Simulation summary

film of P-3m1 SiTe<sub>2</sub> (0001) on P4<sub>2</sub>/mnm CoF<sub>2</sub> (100) by r2SCAN+rVV10 with HSE06 band edges (remark: this method failed a lab check: a barrier's change between two metals on one substrate) => electron barrier 1.98 eV, hole barrier 2.98 eV